compound & symmetry & system & functional & remark & result \\
\hline
anhydrite (CaO$_4$S) & Cmcm & ε$_{biax}$ = +0.5% in the (100) plane & PBEsol & doubtful & directional harmonic mean hole mass ⟨1/m$_h$*⟩⁻¹ 3.550 m_e \\
spinel Y2CdS4 & Fd-3m & +1% biaxial strain in the (001) plane & r2SCAN & - & directional harmonic mean hole mass ⟨1/m$_h$*⟩⁻¹ 0.623 m_e; strain energy 1.201 meV per atom; ⟨σ$_∥$⟩ (tension positive) 0.754 GPa \\
AlB$_3$N$_4$ & P$\bar{4}$m2 & - & PBE & doubtful & directional harmonic mean hole mass ⟨1/m$_h$*⟩⁻¹ 0.863 m_e \\
HfPtS$_4$ & P2/m & - & optB88-vdW & - & directional harmonic mean hole mass ⟨1/m$_h$*⟩⁻¹ 0.588 m_e \\
AlGa$_2$N$_5$Y$_2$ & R$\bar{3}$m & - & PBEsol & - & directional harmonic mean hole mass ⟨1/m$_h$*⟩⁻¹ 0.458 m_e \\
Zr3Si3N8 & R-3m & on the lattice of Ge3Si3N8 & PBE & - & directional harmonic mean hole mass ⟨1/m$_h$*⟩⁻¹ 0.543 m_e \\
O$_4$SiSn & P$\bar{6}$m2 & at the lattice parameters of GeSiO$_4$ & LAK & doubtful & directional harmonic mean hole mass ⟨1/m$_h$*⟩⁻¹ 7.090 m_e \\
BaO$_6$SrZr$_2$ & Pmm2 & - & revTPSS & doubtful & directional harmonic mean hole mass ⟨1/m$_h$*⟩⁻¹ 1.293 m_e \\
trigonal F$_6$GeK$_2$ & - & ε_[0001] = +1.5%, uniaxial & r2SCAN & doubtful & directional harmonic mean hole mass ⟨1/m$_h$*⟩⁻¹ 6.584 m_e \\
CdIn$_4$MgS$_8$ & F$\bar{4}$3m & - & r2SCAN & - & directional harmonic mean hole mass ⟨1/m$_h$*⟩⁻¹ 1.131 m_e \\
GaTe & - & sheet, +3% uniaxial strain in its plane, at right angles to a shortest lattice vector & PBE & - & directional harmonic mean hole mass ⟨1/m$_h$*⟩⁻¹ 1.516 m_e; strain energy 5.128 meV per atom; uniaxial membrane stress (negative in compression) 1.525 N/m \\
Pb$_3$S$_5$SeZn$_3$ & P3m1 & at the lattice parameters of Hg$_3$Zn$_3$S$_5$Se & LDA & - & directional harmonic mean hole mass ⟨1/m$_h$*⟩⁻¹ 0.811 m_e \\